First-principles data

O on S's site beside O on S's site in the same plane in free-standing monolayer 2H-MoS2 | rev-vdW-DF2 (remark: a lower bound, as the guest's own compounds aren't counted; not checked against measurements) | formation energy when neutral (Mo-rich, with O from O2 gas) -5.38 eV | formation energy when neutral (S-rich, with O from O2 gas) -2.71 eV
complex of Ta_W and a nearby H adatom in unsupported monolayer 2H-WSe2 | HSE (remark: the same atoms are lower as another defect; a lower bound, as the guest's own compounds aren't counted; not checked against measurements) | formation energy when neutral (W-rich, with Ta from bcc Ta and H from H2 gas) -0.18 eV | formation energy when neutral (Se-rich, with Ta from bcc Ta and H from H2 gas) -2.13 eV
free-standing 2H-WS2 monolayer with an adsorbed Ti atom | r2SCAN+rVV10 (remark: the same atoms are lower as another defect; not checked against measurements) | formation energy when neutral (from hcp Ti) 2.98 eV